[HSE06] Be3(SO4)2Cl2 (I-42d): ΔE_f = -1.83 eV atom⁻¹
[r2SCAN] ScOsB2 (Pnma): ΔE_f = -0.74 eV atom⁻¹